Compound, Symmetry, System, Theory, Remark, Result
gaseous B(OH)3, -, -, ωB97X-D3(BJ), -, molecular dipole moment 0.00 D
Sn_In with added F near the a-HfO2/a-In2O3 interface, -, 3.0 Å into the amorphous In2O3 from interface 1, HISS, one site in one model; involves a charge at which the stack's own anions bond to each other; the same calculation in HSE06 missed its lab check, (+2/0) charge transition level above the VBM of amorphous In2O3 1.68 eV
polar orthorhombic (Pca21) ZrO2 with Se on 3.12% of the anion sites, -, "stress-free, Zr32O62Se2 cell, single domain, axis 1 the long one and 3 along the polarization as counted from fluorite", r2SCAN, not checked against measurements, elastic constant C11 337 GPa; elastic constant C22 328 GPa; elastic constant C33 328 GPa; elastic constant C23 118 GPa; elastic constant C13 98 GPa; elastic constant C12 146 GPa
zinc-blende indium(III) phosphide, -, "Ge dopant on a P site, net spin 1 μB at charge 0 and 0 μB at charge -1", HSE06, such energies were too low in their lab check, vertical emission energy for recombination of a conduction band electron with the defect in charge state 0 0.85 eV; E_abs for hole photoemission to the valence band from q = 0 (vertical) 0.50 eV
Cl substituting for Co at the Σ5 (310)[001] symmetric tilt grain boundary in fluorite CoSi2, -, "substituting for Co 2.0 Å from the boundary plane, one solute atom per 0.89 nm²", r2SCAN, not checked against measurements, ΔE_seg from a substitutional site in bulk CoSi2 (negative = attractive) -0.29 eV
"hydroxylated monoclinic HfO2(-111), with 2.3 terminal OH and 2.3 bridging OH per nm²", -, "band of the bend of OH bonded to Mo (mixed with the Hf-O stretch of O bonded to Hf and Mo; one mode per cell) at the reacting site after the step O-MoO2Cl* + H2O → O-MoO2(OH)* + HCl (earlier: MoO2Cl2 binds at O-H and loses Cl as HCl), 1.3 nm² cell", PBEsol, not checked against measurements; the product may have lower forms, out-of-plane IR intensity per cell 100 km/mol
RuTi, Pm-3m, Na on Ru's site, r2SCAN, -, partial charge on sodium from Bader analysis 0.68 e; magnetic moment on the Na atom 0 μ_B; defect relaxation volume 5.1 Å³; shortest sodium-titanium distance 2.69 Å; shortest sodium-ruthenium distance 3.07 Å
Si4O5N2 (amorphous), -, "reaction Si-N + HCl → Si-Cl + H-N of one molecule with one Si-N bond, at one 1.62 Å bond picked for a low transition state, with the attacked Si bonded to 4 N, and the leaving N to 2 Si at an angle of 142° to the bond", r²SCAN on r²SCAN+rVV10 geometries, "barely checked against measurements; a learned potential made the glass; probably about 0.2 eV too low, to judge by coupled cluster on molecules; next to no barrier is left with zero-point energy; the attacked bond doesn't fully break", reaction barrier measured from the molecule's most stable state beside the bond 0.05 eV